Compound & Space group & Method & Heat of formation [eV per atom] \\
\hline
L12 NbRu3 & Pm-3m & DFT-PBEsol & -0.1 \\